DFT results

We ran DFT-r2SCAN on orthorhombic Al2 Ca3 Zn9 (space group Immm) (remark: metallic, and in good metals electrons carry most of the heat) and found that its K/μ is 1.86, its speed of longitudinal sound waves is 4.69 km/s, its transverse speed of sound is 2.62 km/s, its average sound speed v_avg is 2.92 km/s, its Debye temperature is 330 K and its κ_L,min is 0.80 W/m-K. When rhombohedral K2 Mo9 S11 (space group R3̄c) is calculated with DFT-r2SCAN (remark: metallic, and in good metals electrons carry most of the heat), the K/μ is 3.45, the speed of longitudinal sound waves is 3.91 km/s, the transverse speed of sound is 1.79 km/s, the average sound speed v_avg is 2.02 km/s, the Debye temperature is 219 K and the κ_L,min is 0.55 W/m-K. When orthorhombic Al4 Ni1 Pt1 Sr2 (space group Amm2) is calculated with DFT-r2SCAN (remark: metallic, and in good metals electrons carry most of the heat), the K/μ is 1.57, the speed of longitudinal sound waves is 4.73 km/s, the transverse speed of sound is 2.77 km/s, the average sound speed v_avg is 3.08 km/s, the Debye temperature is 329 K and the κ_L,min is 0.74 W/m-K. We ran DFT-r2SCAN on tetragonal As3 La2 Ni4 Sb1 (space group P4̄m2) (remark: metallic, and in good metals electrons carry most of the heat) and found that its K/μ is 2.35, its speed of longitudinal sound waves is 4.81 km/s, its transverse speed of sound is 2.50 km/s, its average sound speed v_avg is 2.80 km/s, its Debye temperature is 319 K and its κ_L,min is 0.80 W/m-K. When tetragonal Au1 Mn1 Ti2 (space group P4/mmm) is calculated with DFT-r2SCAN (remark: metallic, and in good metals electrons carry most of the heat), the K/μ is 2.21, the speed of longitudinal sound waves is 4.59 km/s, the transverse speed of sound is 2.44 km/s, the average sound speed v_avg is 2.72 km/s, the Debye temperature is 320 K and the κ_L,min is 0.82 W/m-K. We ran DFT-r2SCAN on tetragonal Au1 O4 Pd2 (space group I4₁/a) (remark: metallic, and in good metals electrons carry most of the heat) and found that its K/μ is 2.60, its speed of longitudinal sound waves is 4.94 km/s, its transverse speed of sound is 2.49 km/s, its average sound speed v_avg is 2.79 km/s, its Debye temperature is 362 K and its κ_L,min is 1.0 W/m-K. When ScTiNi2Sn2 (space group R3m) is calculated with DFT-r2SCAN (remark: metallic, and in good metals electrons carry most of the heat), the K/μ is 2.06, the speed of longitudinal sound waves is 5.34 km/s, the transverse speed of sound is 2.90 km/s, the average sound speed v_avg is 3.23 km/s, the Debye temperature is 366 K and the κ_L,min is 0.90 W/m-K. We ran DFT-r2SCAN on ilmenite-type magnesium metagermanate (space group R3̄) and found that its K/μ is 1.75, its speed of longitudinal sound waves is 8.18 km/s, its transverse speed of sound is 4.66 km/s, its average sound speed v_avg is 5.18 km/s, its Debye temperature is 723 K and its κ_L,min is 2.1 W/m-K. Experimentally, it has a longitudinal speed of sound of 7.97 km/s (ilmenite structure, polycrystal) and a transverse speed of sound of 4.21 km/s (ilmenite structure, polycrystal).